NdNi3C [Pm-3m] by PBEsol => lattice constant a 3.965 Å, density 8.853 g/cm³, mean distance to the nearest neighbour 2.147 Å, shortest distance from Nd to its first shell of neighbours 2.804 Å, longest distance from Nd to its first shell of neighbours 2.804 Å
L12 Ir3Zr [Pm-3m], (001) biaxial strain, ε = -0.5% by PW91 => calculated band gap 0.00 eV
GaIn4P5 [I-4m2] by PET-OMAD-S (machine-learned potential) => formation energy -0.23 eV per atom
SnGeSi6 [R3m], at 3 GPa by PBE => change in volume -3.604 %
BiSb5Te9, ultrathin sheet, uniaxially strained in-plane by -1%, normal to a shortest lattice vector by revPBE => electron affinity 4.23 eV
C14 Ru2Sc by PET-OMat-S (machine-learned potential) => volume 16.4 Å³ per atom
B2 AuTi [Pm-3m] by PET-OMat-S (machine-learned potential) => bulk modulus 131 GPa
CoNiGeSi [Pmn21] by PBE => volume 12.7 Å³ per atom
Al2AsSb [P3m1] by r2SCAN (remark: without LO-TO splitting) => highest zone-center phonon 360 cm⁻¹
GaInNAs [Pm], uniaxial strain ∥ [010]: +1% by r²SCAN+rVV10 => density of states within about 0.2 eV of the Fermi level 0.083 states/eV per atom
AlGaInP3 [P3m1] by LDA (VWN) => calculated smallest direct gap 0.973 eV
BiTi2LaO6 [R32], (0001) biaxial strain, ε = +0.8% by LDA => density of states within about 0.2 eV of the Fermi level 0.393 states/eV per atom
Sn2CdPbS4 [C2/m], (100) biaxial strain, ε = -0.75% by PBEsol => volume 23.2 Å³ per atom
MoTaS4, ultrathin sheet, at the lattice parameters of TaMoSe4 by PBE => calculated band gap 0.00 eV
TaHf2C3 [Immm] by PET-OMAD-S (machine-learned potential) => volume 11.7 Å³ per atom
Zr2Si6C5Ge3 [P3m1] by rev-vdW-DF2 => calculated band gap 0.00 eV
Ti3HfO8 [P2], uniaxial strain ∥ [001]: +1% by PBEsol => energy relative to the unstrained cell 0.776 meV/atom, uniaxial stress, positive in tension 2.493 GPa
Ti2SiO6 [C2] by PBEsol => lattice constant a 9.177 Å, lattice constant b 5.566 Å, lattice constant c 5.933 Å, density 2.409 g/cm³, mean distance to the nearest neighbour 1.712 Å, β of the conventional cell 91.01 °
Cd4Sb6ICl [C2] by PBE => formation energy -0.24 eV per atom
Pb3SnTi2O9 [Pmm2] by SevenNet-l3i5 (machine-learned potential) => volume 14.7 Å³ per atom
Si4N4Cl3Br, sheet by PBEsol => mean distance to the nearest neighbour 1.999 Å, height between the outermost atoms 5.098 Å, lattice constant a 6.053 Å, lattice constant b 7.236 Å, mean distance from the Si site to its 4 nearest neighbours 1.866 Å
ReWNbS6, ultrathin sheet by LDA => electron affinity 4.71 eV
Ti6TaZrSi8 [Pmm2], at 12 GPa by r2SCAN => volume 13.9 Å³ per atom
TiHfO4 [Pc], uniaxial strain ∥ [001]: -1.5% by r2SCAN => calculated smallest direct gap 3.846 eV
NaLi2F3 [Immm], at 6 GPa by GW (G₀W₀@PBE) => calculated band gap 12.53 eV
Co2NiCu [Cm] by MACE-MPA-0 (machine-learned potential) => volume 11.2 Å³ per atom
Nb2CN [P-3m1] by LAK => density of states within about 0.2 eV of the Fermi level 0.430 states/eV per atom
Ti3Nb2N5 [R-3m] by PBEsol => density of states within about 0.2 eV of the Fermi level 0.414 states/eV per atom, shear modulus (Hill average) 173.9 GPa, Young's modulus (Hill average) 440.1 GPa, elastic constant C11 529.3 GPa, elastic constant C12 176.3 GPa, elastic constant C13 228.8 GPa
NaSr2SiI [P4mm], +1% uniaxial strain along [001] by PBEsol => energy relative to the unstrained cell 0.237 meV/atom, uniaxial stress, positive in tension 0.244 GPa
θ-Ni2Si by PBEsol => density of states within about 0.2 eV of the Fermi level 0.557 states/eV per atom
LaNbO4 [P-4m2] by PBEsol (remark: doubtful) => electron effective mass 0.65 electron masses
GaInSeTe [R3m], (0001) biaxial strain, ε = +1.2% by PET-OMat-S+D3(BJ) (machine-learned potential) => volume 30.0 Å³ per atom